DFT results

According to MACE-MPA-0 (machine-learned potential), Ba₄Zr₃TaO₁₂ (Im3̄m) has a lowest optical phonon at the zone centre (negative if imaginary) of 74.04 cm⁻¹.